Compound & Symmetry & Case & Theory & Remark & Net spin moment of the cell [μB] & Largest spin moment on one atom [μB] \\
\hline
AuBe5-type UNi5 & - & Fe replacing Ni (16-fold site), 1 in 20 & r2SCAN meta-GGA & doubtful: the moment doesn't fit the electron count, so bands are partly filled on this k-mesh & 2.148 & 3.130 \\
FePtSb6 & C2/m, No. 12 & Ir replacing Pt, 1 in 4 & r2SCAN meta-GGA & doubtful: the moment doesn't fit the electron count, so bands are partly filled on this k-mesh & 0.750 & 0.669 \\
LiH2N & - & Ni replacing Li in a sheet, 12.5% Ni & DFT-LDA & - & 1 & 0.814 \\
monoclinic trilithium hexafluorovanadate & - & neutral F vacancy (site 1 of 9), 60-atom cell & WC & - & 13 & 1.776 \\